First-principles data

## otherwise H-covered Si(001)-2×1 with rebonded SB steps, reaction Si2H6(g) → Si2H5* + H* (dissociative adsorption) at two neighbouring rebonded atoms at a step's foot (bare Si and bare Si), 4.73 nm² cell
r2SCAN+rVV10 results
remark: this method missed its lab check on barriers
energy barrier measured from the adsorbed state: 0.08 eV
relative energy of the transition state (zero = separated reactants): -0.32 eV
activation energy of the reverse reaction: 2.28 eV
effective energy barrier (largest climb from any state to any later state on the path): 0.08 eV